Compound, Symmetry, Case, Method, Remark, Work function φ [eV]
La3Ni2Si3(110) surface, "Cmcm, #63", 7.6 Å slab, r2SCAN+rVV10, -, 3.14
Mn2Ni4Zn3, C2/m, "(110) surface, 9.9 Å film", DFT (PBEsol), -, 4.31
Ni5V, -, "film, in (110) orientation,, ≈9-Å-thick layer, film plane {311} in the underlying cubic frame, outermost Ni exchanged for Cu", r2SCAN meta-GGA, -, 4.58
Au4PtY5(110) surface, "P4/mmm, #123", 10.0 Å slab, DFT (PBEsol), -, 3.32
V5Si3, I4/mcm, "(101) surface, 6.3 Å film", HSEsol, -, 4.18
NiPS(110) surface, "P2_1/c, #14", 7.7 Å slab, HSE06 hybrid DFT, -, 5.25
In2OSc6(111) surface, "Fm-3m, #225", 10.3 Å slab, DFT-LDA, -, 4.04
Au2CuTa(110) surface, "P4mm, #99", 4.1 Å slab, DFT (PBEsol), -, 4.59
AlAu3Ga2, -, "film, in (001) orientation,, ~10 Å thick ({001} of the parent tetragonal lattice), outermost Au replaced by Ag", r2SCAN meta-GGA, doubtful, 3.59
Bi2LaY(11-20) surface, "R-3m, #166", 9.1 Å slab, DFT-LDA, -, 3.90
CoIr(001) surface, "I4_1/amd, #141", 9.3 Å slab, r2SCAN meta-GGA, doubtful, 5.08
C5Ta3V2(110) surface, "I4/mmm, #139", 6.5 Å slab, r2SCAN meta-GGA, -, 3.65
CoPdNi2, P3m1, "(11-20) surface, 3.9 Å film", r2SCAN meta-GGA, -, 4.52
AlGeSc(001) surface, "I4/mmm, #139", 13.7 Å slab, HSE06 hybrid DFT, -, 3.41
AgInLaMg(110) surface, "F-43m, #216", 7.7 Å slab, r2SCAN+SOC, -, 3.51
SrAl2H2, P-3m1, "(11-20) surface, 6.8 Å film", DFT (PBEsol), -, 3.65
CuZn2Al, I4/mmm, "(100) surface, 7.5 Å film", r2SCAN meta-GGA, -, 4.46
NbSi4Ti(110) surface, "C2/m, #12", 10.2 Å slab, r2SCAN+D3(BJ), -, 3.57
Co4CuSe8(001) surface, "F-43m, #216", 14.6 Å slab, DFT (PBEsol), -, 5.19
In5Sr(10-10) surface, "P6/mmm, #191", 13.4 Å slab, DFT-LDA, -, 4.01
GdHg(110) surface, "Pm-3m, #221", 15.7 Å slab, DFT (PBEsol), -, 3.45
Al5Co2NiRu2(010) surface, "Amm2, #38", 6.1 Å slab, r2SCAN meta-GGA, -, 4.81
LaIrGeN, P4/nmm, "(100) surface, 8.1 Å film", r2SCAN meta-GGA, -, 3.27
Ag3Au2Mg2(100) surface, "C2/m, #12", 4.4 Å slab, DFT (PBEsol), -, 3.76